DFT results

| compound | symmetry | system | functional | average outward displacement of the defect's nearest neighbors [Å] | maximum host-atom displacement [Å] |
|---|---|---|---|---|---|
| InAlSe₃ | Cmc2₁ | neutral antisite selenium on the aluminum sublattice, 30 atoms/cell | r2SCAN+D3(BJ) | 0.172 | 0.585 |
| Nb₃WVC₅ | R3m | neutral antisite niobium on the vanadium sublattice, 40 atoms/cell | DFT (r2SCAN) | 0.054 | 0.163 |
| Sc₃Si₅ | P1 | neutral scandium-site vacancy (10-fold site), 32 atoms/cell | DFT (r2SCAN) | -0.067 | 0.158 |
| Li₄RuH₆ | R3̄c | neutral antisite ruthenium on the lithium sublattice (8-fold site), 44 atoms/cell | DFT (r2SCAN) | -0.060 | 0.286 |
| Zr₂O | P3̄1m | neutral oxygen-site vacancy (site 2 of 2), 27 atoms/cell | DFT (r2SCAN) | 0.024 | 0.036 |
| Ti₃Nb₂CN₄ | I4mm | neutral antisite titanium on the niobium sublattice (next to 1 C and 5 N), 50 atoms/cell | DFT (r2SCAN) | -0.049 | 0.061 |
| La4AgAl | P4/mmm | neutral Ag-on-La antisite (next to 4 Ag, 1 Al and 9 La), 24-atom cell | DFT (r2SCAN) | 0.017 | 1.071 |
| In₄AlPSb₄ | Cm | neutral indium-site vacancy (site 3 of 4), 30 atoms/cell | DFT (r2SCAN) | -0.441 | 0.553 |
| Chevrel-phase YMo₆S₈ | - | neutral antisite yttrium on the molybdenum sublattice, 30 atoms/cell | DFT (r2SCAN) | 0.083 | 0.430 |
| Y₅Bi₄Te | I4/m | neutral antisite yttrium on the bismuth sublattice, 30 atoms/cell | DFT (r2SCAN) | 0.101 | 0.639 |
| Sr6Sn2O | P21/c | neutral Sr vacancy (site 3 of 3), 36-atom cell | DFT (PBEsol) | 0.165 | 0.352 |
| Ti₂CoNi₂Si₄ | P3m1 | neutral nickel-site vacancy (next to 5 Si and 3 Ti), 36 atoms/cell | DFT (r2SCAN) | -0.053 | 0.238 |
| TiPt₃Se₈ | P3̄m1 | neutral antisite titanium on the platinum sublattice (site 2 of 2), 36 atoms/cell | r2SCAN+D3(BJ) | 0.063 | 0.094 |
| In₂GaAlP₄ | Pc | neutral antisite indium on the phosphorus sublattice (next to 1 Al, 2 Ga and 1 In), 32 atoms/cell | DFT (r2SCAN) | 0.205 | 0.292 |
| Fe₁₂B₅Si | Immm | neutral antisite boron on the iron sublattice (3-fold site), 36 atoms/cell | DFT (r2SCAN) | -0.059 | 0.172 |
| SnGe15 | R3m | neutral Ge vacancy (site 14 of 15), 48-atom cell | DFT (r2SCAN) | -0.319 | 0.433 |